Computed values

Task: estimate the optB88-vdW//r2SCAN+rVV10 result for a full inhibitor layer of butyltrihydroxysilane (bound by Si(nBu)(OH)3 + OH* → SiC4H11O3* + H2O) on non-crystalline Al₂O₃ with 7.2 surface OH groups per square nanometer (1.11 nm² cell, 3.6 molecules per nm²) (remark: r2SCAN+rVV10 missed its lab check on layers' densities and losses; one patch of a glass that a learned potential made; sensitive to the site; the slab has a lower form).
Answer: mean reaction energy per molecule -1.25 eV and reaction energy of putting back the most weakly held molecule -1.47 eV

Q: What does optB88-vdW//r2SCAN+rVV10 give for a full inhibitor layer of phenylphosphonic acid (bound by PhPO3H2 + OH* → PC6H6O3* + H2O) on non-crystalline SiO₂ with 4.1 surface OH groups per square nanometer (1.45 nm² cell, 3.4 molecules per nm²) (remark: r2SCAN+rVV10 missed its lab check on layers' densities and losses; one patch of a glass that a learned potential made; the slab has a lower form)?
A: The mean reaction energy per molecule is -0.90 eV and the reaction energy of putting back the most weakly held molecule is -0.57 eV.

Q: What does RPBE//r2SCAN+rVV10 give for a full inhibitor layer of (dimethylamino)trimethylsilane (bound by SiMe3(NMe2) → SiC5H14N* + ½ H2) on clean (110) surface of tungsten (1.48 nm² cell, 2.0 molecules per nm²) (remark: r2SCAN+rVV10 missed its lab check on layers' densities and losses)?
A: The mean reaction energy per molecule is 0.71 eV and the reaction energy of putting back the most weakly held molecule is 1.00 eV.

Q: What does r2SCAN+rVV10 give for a full inhibitor layer of 1,3-dimethylimidazol-2-ylidene (bound by IMe → C5H7N2* + ½ H2) on clean (110) surface of molybdenum (1.54 nm² cell, 2.6 molecules per nm²) (remark: this method missed its lab check on layers' densities and losses)?
A: The mean reaction energy per molecule is -2.80 eV and the reaction energy of putting back the most weakly held molecule is -2.03 eV.

Q: What does rev-vdW-DF2//r2SCAN+rVV10 give for a full inhibitor layer of aniline (bound by aniline + OH* → C6H6N* + H2O) on non-crystalline Ta₂O₅ with 4.7 surface OH groups per square nanometer (1.27 nm² cell, 3.9 molecules per nm²) (remark: r2SCAN+rVV10 missed its lab check on layers' densities and losses; one patch of a glass that a learned potential made; the full layer is unfavourable at 200 °C and 100 Pa; the slab has a lower form)?
A: The mean reaction energy per molecule is 0.15 eV and the reaction energy of putting back the most weakly held molecule is 0.34 eV.

Task: estimate the rev-vdW-DF2//r2SCAN+rVV10 result for a full inhibitor layer of C6H6 (bound by C6H6 → C6H6*) on clean (0001) surface of ruthenium (1.57 nm² cell, 2.5 molecules per nm²) (remark: r2SCAN+rVV10 missed its lab check on layers' densities and losses).
Answer: mean reaction energy per molecule -2.04 eV and reaction energy of putting back the most weakly held molecule -1.62 eV

Task: estimate the rev-vdW-DF2//r2SCAN+rVV10 result for a full inhibitor layer of acetylacetone (enol) (bound by Hacac → C5H7O2* + ½ H2) on clean (111) surface of copper (1.48 nm² cell, 2.7 molecules per nm²) (remark: r2SCAN+rVV10 missed its lab check on layers' densities and losses).
Answer: mean reaction energy per molecule -0.27 eV and reaction energy of putting back the most weakly held molecule -0.21 eV

Q: What does rev-vdW-DF2//r2SCAN+rVV10 give for a full inhibitor layer of trimethoxy(phenyl)silane (bound by SiPh(OMe)3 + H* → SiC8H11O2* + CH4O) on amorphous HfO2 with 6.7 OH per nm² (1.19 nm² cell, 2.5 molecules per nm²) (remark: r2SCAN+rVV10 missed its lab check on layers' densities and losses; one patch of a glass that a learned potential made; sensitive to the site)?
A: The mean reaction energy per molecule is -0.73 eV and the reaction energy of putting back the most weakly held molecule is -0.61 eV.

Q: What does ωB97M-V//r2SCAN+rVV10 give for a full inhibitor layer of 1,2-ethanedithiol (bound by ethanedithiol + NH2* → C2H5S2* + NH3) on amorphous Si₃N₄ film surface with NH₂ and NH site densities of 4.3 and 4.3 nm⁻², respectively (1.16 nm² cell, 3.4 molecules per nm²) (remark: r2SCAN+rVV10 missed its lab check on layers' densities and losses; one patch of a glass that a learned potential made; the slab has a lower form; this layer may not form)?
A: The mean reaction energy per molecule is -0.33 eV and the reaction energy of putting back the most weakly held molecule is -0.32 eV.

Q: What does RPBE//r2SCAN+rVV10 give for a full inhibitor layer of thiophene (bound by thiophene → C4H3S* + ½ H2) on TiN (100), bare (1.78 nm² cell, 3.9 molecules per nm²) (remark: r2SCAN+rVV10 missed its lab check on layers' densities and losses; its electronic state is in doubt; this layer may not form)?
A: The mean reaction energy per molecule is 0.73 eV and the reaction energy of putting back the most weakly held molecule is 1.04 eV.